[PBEsol+D3(BJ)] B4P3Sb (P3m1), +1% uniaxial strain along [1-100]: V/N = 12.8 Å³ per atom